At the PBEsol level, V7Ru5 (Cmmm) shows an elastic Debye temperature of 500.6 K.

At the r²SCAN level, Nb2CoSi2 (Immm) shows an elastic Debye temperature of 605.1 K.